{"compound": "AlP", "space_group": "F-43m, No. 216", "system": "pure-edge Lomer dislocation with b = a/2⟨110⟩, Burgers vector 1/2⟨110⟩, line along ⟨110⟩, glide plane (001), core structure: 5/7 ring, dipole array with cores 19 Å apart", "method": "HSE06 on r2SCAN geometries", "remark": "not checked against measurements; the crystal between the cell's cores is strongly sheared", "total dislocation energy per unit length, core plus elastic, averaged over the Al and P cores [eV/Å]": 1.229}
{"compound": "ZnTe", "space_group": "F-43m", "system": "perfect 60° dislocation, Burgers vector 1/2⟨110⟩, line along ⟨110⟩, glide plane (111), core structure: glide set, with a 5/7 ring and a single period, dipole array with cores 21 Å apart", "method": "dielectric-dependent r2SCAN hybrid on r2SCAN geometries", "remark": "not checked against measurements; the cell has little or no gap, so it may not be converged", "total dislocation energy per unit length, core plus elastic, averaged over the Te and Zn cores [eV/Å]": 0.798}
{"compound": "GaAs", "space_group": "F-43m, No. 216", "system": "full 60° dislocation, Burgers vector 1/2⟨110⟩, line along ⟨110⟩, glide plane (111), core structure: Ga core: glide set, with a 5/7 ring and a single period; As core: glide set, with a 5/7 ring and its core atoms paired along the line, dipole array with cores 20 Å apart", "method": "HSE06 on r2SCAN geometries", "remark": "not checked against measurements", "total dislocation energy per unit length, core plus elastic, averaged over the As and Ga cores [eV/Å]": 0.983}
{"compound": "AlN", "space_group": "P63mc", "system": "threading screw (c-type) dislocation, Burgers vector [0001], line along [0001], lowest core structure found, dipole array with cores 19 Å apart", "method": "HSE06 on r2SCAN geometries", "remark": "not checked against measurements", "dislocation energy per unit length, including core and elastic contributions [eV/Å]": 4.371}
{"compound": "GaP", "space_group": "F-43m, No. 216", "system": "pure-edge Lomer dislocation with b = a/2⟨110⟩, Burgers vector 1/2⟨110⟩, line along ⟨110⟩, glide plane (001), core structure: 5/7 ring, dipole array with cores 19 Å apart", "method": "dielectric-dependent r2SCAN hybrid on r2SCAN geometries", "remark": "not checked against measurements; the crystal between the cell's cores is strongly sheared", "total dislocation energy per unit length, core plus elastic, averaged over the Ga and P cores [eV/Å]": 1.227}
{"compound": "InAs", "space_group": "F-43m, No. 216", "system": "90° Shockley partials, Burgers vector 1/6⟨112⟩, line along ⟨110⟩, glide plane (111), core structure: glide set, with the single-period reconstruction, dipole array with cores 21 Å apart", "method": "HSE06 on r2SCAN geometries", "remark": "not checked against measurements; a filled level lies in the conduction band, which a lone core would probably empty; an electronic state is unsure", "total energy per unit length of dislocation line, E_core + E_el + E_SF, As/In core average [eV/Å]": 0.475}
{"compound": "Rh", "space_group": "Fm-3m, No. 225", "system": "60° dislocation with Burgers vector 1/2⟨110⟩, dislocation with b = 1/2⟨110⟩ lying along ⟨110⟩ in the (111) slip plane, periodic dipole model, 24 Å between cores", "method": "GGA-PBEsol", "remark": "not checked against measurements", "dislocation energy per unit length, including core and elastic contributions [eV/Å]": 1.513, "pre-logarithmic factor of the dislocation elastic energy [eV/Å]": 0.763, "dislocation excess volume per unit length [Å³/Å]": 2.6}
{"compound": "Al", "space_group": "Fm-3m, No. 225", "system": "pure-edge Lomer dislocation with b = a/2⟨110⟩, Burgers vector 1/2⟨110⟩, line along ⟨110⟩, glide plane (001), core structure: compact, dipole array with cores 42 Å apart", "method": "r2SCAN on PBEsol geometries", "remark": "not checked against measurements", "dislocation energy per unit length, including core and elastic contributions [eV/Å]": 0.897}